According to DFT (r2SCAN), a neutral germanium-site vacancy (site 1 of 4) in Cu₂GeTe₃ (P1, triclinic) (24-atom supercell, elemental reference states) has a defect formation enthalpy ΔH_f of 0.75 eV.

According to DFT (LDA), neutral antisite copper on the uranium sublattice in UAuCu₄ (F4̄3m, cubic) (24-atom supercell, elemental reference states) (remark: not the ground state) has a defect formation enthalpy ΔH_f of 0.74 eV.

At the r2SCAN+rVV10 level, a neutral In vacancy (site 1 of 2) in CrAu12In3 (P4/mmm) (32-atom cell, from the pure elements) (remark: doubtful: it includes the strain energy of another functional's geometry) shows a defect formation enthalpy ΔH_f of 1.07 eV.

At the DFT (LDA) level, a neutral P interstitial in La8AsP3Te4 (R-3m) (32-atom cell, from the pure elements) (remark: doubtful: it includes the strain energy of another functional's geometry) shows a defect formation enthalpy ΔH_f of 1.01 eV.

At the DFT (PBEsol) level, a neutral Al-on-Cr antisite in V3Cr2Al2 (R-3m) (28-atom cell, from the pure elements) shows a defect formation enthalpy ΔH_f of -0.31 eV.

According to DFT (PBEsol), a neutral lanthanum-site vacancy in MgLa₂YN (P4/mmm, tetragonal) (30-atom supercell, elemental reference states) has a defect formation enthalpy ΔH_f of 2.32 eV.

According to TPSS, neutral antisite ruthenium on the phosphorus sublattice in Ru₃P₂ (P3̄m1, trigonal) (30-atom host supercell, P-rich regime) (remark: doubtful: it includes the strain energy of another functional's geometry) has a defect formation enthalpy ΔH_f of 4.63 eV.

At the hybrid DFT (HSE06) level, neutral antisite cobalt on the titanium sublattice (11-fold site) in Ti₆CoS₂ (P31m, trigonal) (27-atom supercell, elemental reference states) (remark: doubtful: it includes the strain energy of another functional's geometry) shows a defect formation enthalpy ΔH_f of 2.34 eV.

According to hybrid DFT (HSE06), neutral antisite copper on the zirconium sublattice in CaZrCu₂ (P4/mmm, tetragonal) (32-atom supercell, elemental reference states) (remark: doubtful: it includes the strain energy of another functional's geometry) has a defect formation enthalpy ΔH_f of 0.68 eV.

At the DFT (r2SCAN) level, a neutral silicon-site vacancy (site 6 of 10) in SnSi₅ (P1, triclinic) (36-atom host supercell, Sn-rich regime) (remark: doubtful) shows a defect formation enthalpy ΔH_f of 2.05 eV.

At the PET-OMat-S (machine-learned potential) level, a neutral yttrium-site vacancy in Y₂CoZn (Fm3̄m, cubic) (32-atom supercell, elemental reference states) shows a defect formation enthalpy ΔH_f of 2.56 eV.

According to r2SCAN+SOC, a neutral antimony-site vacancy (5-fold site) in La₂Pd₄AgSb₃ (P4̄m2, tetragonal) (30-atom supercell, elemental reference states) (remark: doubtful: it includes the strain energy of another functional's geometry) has a defect formation enthalpy ΔH_f of 2.32 eV.